Computed values

reaction of one gaseous Pt(CH$_{2}$CHCH$_{2}$)$_{2}$ with one gaseous H$_{2}$O$_{2}$ to give solid platinum plus 2 gaseous CH$_{2}$CCH$_{2}$ and 2 gaseous H$_{2}$O
functional: rev-vdW-DF2
remark: this method missed its lab check, putting depositions too far uphill
electronic reaction energy: -1.62 eV
reaction free energy with each gas at 1 bar (200 °C): -3.36 eV
reaction free energy with each gas at 1 bar (300 °C): -3.69 eV
reaction free energy with each gas at 1 bar (400 °C): -4.01 eV